Calculations on InGaTeS (Cm) (Cm order with 50% unlike pairs) with r²SCAN+D3(BJ) yield an energy relative to the Pm order with 100% unlike pairs of 33.48 meV/atom.